Formula  Space group  Theory  Result
Ba6Ru2NH12F  P4/mnc  r2SCAN with the gap of HSE06, with independent particles  film extinction coefficient at 193 nm 1.38; refractive index n of the film at 193 nm 1.98
Br₂Mg₄Te₃  I-4m2, No. 119  r2SCAN+rVV10 with the gap of HSE06, with independent particles  film extinction coefficient at 193 nm 1.71; refractive index n of the film at 193 nm 1.97
LiZn5Sn5VN12  Pc  r2SCAN with the gap of HSE06, with independent particles  film extinction coefficient at 193 nm 1.31; refractive index n of the film at 193 nm 2.35
CoFe2Te3  Imm2  r2SCAN with the gap of HSE06, with independent particles  film extinction coefficient at 193 nm 1.19; refractive index n of the film at 193 nm 2.38
NaHTe  P21/m  r2SCAN+rVV10 with the gap of HSE06, with independent particles  film extinction coefficient at 193 nm 1.40; refractive index n of the film at 193 nm 2.17
lanthanum bromide (LaBr₂)  I4/mmm, No. 139  r2SCAN, with independent particles  film extinction coefficient at 193 nm 1.05; refractive index n of the film at 193 nm 2.88
Mn-Ni-Be compound MnNi₄Be₃  P4/mmm, No. 123  r2SCAN, with independent particles  film extinction coefficient at 193 nm 1.76; refractive index n of the film at 193 nm 1.28; film thickness required to reach an optical density of 3 at 193 nm 63 nm
tantalum tungsten arsenide (Ta₄WAs₅)  I4₁, No. 80  r2SCAN, with independent particles  film extinction coefficient at 193 nm 2.75; refractive index n of the film at 193 nm 2.51; film thickness required to reach an optical density of 3 at 193 nm 37 nm